Simulation summary

crystal, space group, case, functional, remark, isotropic hyperfine coupling constant of ¹⁷⁷Hf [MHz], axial hyperfine constant b of hafnium-177 with A∥ = a + 2b [MHz]
monoclinic HfO2, P2_1/c, "F-on-O substitution neighboring an Al-on-Hf substitution (F(O)–Al(Hf)), charge +1, spin 1/2, on the O site with 3 Hf at a mean 2.08 Å, about C1 symmetry, nucleus: Hf with 6 O at 2.02 to 2.23 Å and 1 F at 2.21 Å, 2.19 Å from the atom with the most spin", r2SCAN on HSE06 geometries, "a lower, rearranged state exists; the isotropic part lacks core polarization", -13.1, 0.88